First-principles data

NbSi5C3Ge3 [P3m1] by PBE → a 3.470 Å, unit-cell parameter c 18.47 Å, mass per unit volume 4.202 g cm⁻³, average nearest-neighbor distance 2.073 Å, shortest bond length from C to its first coordination sphere 1.853 Å, first-shell C bond distance (max.) 2.078 Å
Ho4Co7Si2 [Pbam] by PBE → a 6.582 Å, lattice parameter b 16.15 Å, unit-cell parameter c 3.858 Å
tetragonal perovskite KNbO3, +0.75% isotropic strain within the (001) plane by LDA → a 3.977 Å, unit-cell parameter c 3.970 Å, mass per unit volume 4.761 g cm⁻³, average nearest-neighbor distance 2.107 Å, shortest bond length from Nb to its first coordination sphere 1.893 Å, first-shell Nb bond distance (max.) 2.077 Å [experimental value: unstrained KNbO3 (Amm2): density = 4630 kg/m³ (single crystal); unstrained KNbO3 (tetragonal, P4mm): a = 3.997, c = 4.064 Å (phase above 224 C)]
Ge3Si11 [Imm2] by PBEsol → a 3.876 Å, lattice parameter b 3.876 Å, unit-cell parameter c 38.31 Å, mass per unit volume 3.040 g cm⁻³, average nearest-neighbor distance 2.367 Å, shortest bond length from Ge to its first coordination sphere 2.387 Å